Computed values

| crystal | symmetry | system | functional | result |
|---|---|---|---|---|
| ordered Hf1.5Zr0.5CN | R3m | (11-20) face, 6.5 Å film | r2SCAN+SOC | density of states N(E) averaged over approximately EF ± 0.2 eV 0.491 states/eV per atom |
| TiNi2Al5 | I4/mmm | (100) face, 9.8 Å film | DFT (r2SCAN) | density of states N(E) averaged over approximately EF ± 0.2 eV 0.438 states/eV per atom |
| Sn3AsTe2 | C2/m | - | WC | density of states N(E) averaged over approximately EF ± 0.2 eV 0.503 states/eV per atom |
| NbCo2Cu | Fm-3m | (110) surface, 6.1 Å film | DFT (PBEsol) | density of states N(E) averaged over approximately EF ± 0.2 eV 0.933 states/eV per atom |
| SrScSn | - | (100)-oriented film, about 7 Å thick (on the ordered crystal's own axes), with Mn for the outermost Sc | hybrid DFT (HSE06) | density of states N(E) averaged over approximately EF ± 0.2 eV 0.206 states/eV per atom; spin polarization near EF 42.56 %; largest local spin magnetic moment μ_spin 4.472 Bohr magnetons |
| FeCo2Al3 | P4/mmm | - | v2-sregTM | density of states N(E) averaged over approximately EF ± 0.2 eV 0.497 states/eV per atom; spin polarization near EF -51.37 %; largest local spin magnetic moment μ_spin 0.460 Bohr magnetons |
| Zr2TiVN4 | R3m | (11-20) face, 4.6 Å film | DFT (r2SCAN) | density of states N(E) averaged over approximately EF ± 0.2 eV 0.588 states/eV per atom |
| Hf2NbWC4 | C2/m | (010) surface, 6.3 Å film | hybrid DFT (HSE06) | density of states N(E) averaged over approximately EF ± 0.2 eV 0.340 states/eV per atom |
| AuZn2Ga | P4/mmm | - | DFT (PBEsol) | density of states N(E) averaged over approximately EF ± 0.2 eV 0.252 states/eV per atom; average vF 10.36 10⁵ m/s; modulus of rigidity (Hill average) 24.01 GPa; aggregate Young's modulus Y (VRH) 66.69 GPa; C11 99.80 GPa; C12 90.80 GPa |
| Sc5Co | C2/m | - | r2SCAN+rVV10 | density of states N(E) averaged over approximately EF ± 0.2 eV 1.190 states/eV per atom |
| BaPtZn | P-6m2 | - | hybrid DFT (HSE06) | density of states N(E) averaged over approximately EF ± 0.2 eV 0.322 states/eV per atom; average vF 6.050 10⁵ m/s |
| TmZnSn2 | P4/nmm | - | v2-sregTM | density of states N(E) averaged over approximately EF ± 0.2 eV 1.487 states/eV per atom; spin polarization near EF -67.83 %; largest local spin magnetic moment μ_spin 1.457 Bohr magnetons |